Task: estimate the r2SCAN+rVV10 result for YZnInTe3 (Pnma).
Answer: average volume per atom 31 Å^3/atom

Task: estimate the r2SCAN result for KNaBeH4 (P63).
Answer: average volume per atom 14 Å^3/atom

Q: What does r2SCAN give for SrYIn2 (P4/mmm)?
A: The average volume per atom is 29 Å^3/atom.

Task: estimate the r2SCAN result for CoRhZnGa (F-43m).
Answer: average volume per atom 13 Å^3/atom

Task: estimate the r2SCAN result for CaYCo (C2/m).
Answer: average volume per atom 27 Å^3/atom

Q: What does r2SCAN give for gruzdevite (Cu6Hg3Sb4S12)?
A: The average volume per atom is 22 Å^3/atom.

Task: estimate the r2SCAN+U result for LaY3Cr4O12 (Pm).
Answer: average volume per atom 11 Å^3/atom

Q: What does r2SCAN+rVV10 give for CuPdS6 (P-1)?
A: The average volume per atom is 20 Å^3/atom.

Q: What does r2SCAN give for ZrNiRuAl (F-43m)?
A: The average volume per atom is 15 Å^3/atom.

Q: What does r2SCAN give for RhGa2Ge (Cmcm)?
A: The average volume per atom is 16 Å^3/atom.

Q: What does r2SCAN give for BaCuAl (Pnma)?
A: The average volume per atom is 24 Å^3/atom.

Q: What does r2SCAN give for Ca2IrPt3Al4 (P-4m2)?
A: The average volume per atom is 18 Å^3/atom.

Task: estimate the r2SCAN result for CrTiO4(SO4) (P1).
Answer: average volume per atom 15 Å^3/atom

Task: estimate the r2SCAN result for GdCu6 (Pnma).
Answer: average volume per atom 14 Å^3/atom

Q: What does r2SCAN give for Zr2FePdSb2 (I-42d)?
A: The average volume per atom is 20 Å^3/atom.

Task: estimate the r2SCAN result for ordered AuGa0.5Al0.5 (P21/c).
Answer: average volume per atom 19 Å^3/atom

Q: What does r2SCAN give for CaAg2InS4 (I-42m)?
A: The average volume per atom is 22 Å^3/atom.

Task: estimate the r2SCAN result for ScZrBi (P4/nmm).
Answer: average volume per atom 24 Å^3/atom

Q: What does r2SCAN+rVV10 give for BaSc2Se4 (Cmcm)?
A: The average volume per atom is 26 Å^3/atom.

Task: estimate the r2SCAN result for Fe3CoSi4 (R3).
Answer: average volume per atom 11 Å^3/atom

Task: estimate the r2SCAN result for CaPd3 (R-3m).
Answer: average volume per atom 18 Å^3/atom

Q: What does r2SCAN give for half-Heusler VCoSn (F-43m)?
A: The average volume per atom is 16 Å^3/atom.

Task: estimate the r2SCAN result for Ta2CP (P63/mmc).
Answer: average volume per atom 13 Å^3/atom

Task: estimate the r2SCAN result for Cs2TiNb6O18 (P-3m1).
Answer: average volume per atom 15 Å^3/atom

Q: What does r2SCAN+rVV10 give for Cu2Se3O6 (P-1)?
A: The average volume per atom is 15 Å^3/atom.

Q: What does r2SCAN give for Sc2Ir12P7 (P-6)?
A: The average volume per atom is 15 Å^3/atom.

Task: estimate the r2SCAN result for BaScMgSn2 (I-4m2).
Answer: average volume per atom 30 Å^3/atom

Task: estimate the r2SCAN+rVV10 result for Ba2AcAg5Se6 (C2/m).
Answer: average volume per atom 26 Å^3/atom

Task: estimate the r2SCAN result for NbFeSn2 (I4mm).
Answer: average volume per atom 20 Å^3/atom

Task: estimate the r2SCAN+U result for Sr2SnVO6 (P21/c).
Answer: average volume per atom 12 Å^3/atom

Task: estimate the r2SCAN result for Sc2Mg3Fe2 (Cmmm).
Answer: average volume per atom 20 Å^3/atom

Task: estimate the r2SCAN result for Y2FeIr2 (Immm).
Answer: average volume per atom 20 Å^3/atom